First-principles data

formula; case; method; remark; metastable (−3/−2) charge transition level above the VBM [eV]; metastable (−3/−2) charge transition level below the CBM [eV]
baddeleyite-type HfO₂; calcium-strontium pair (Ca(Hf)–Sr(Hf)); HSE; the host may rearrange around Ca_Hf–Sr_Hf(-2); 2.42; 3.27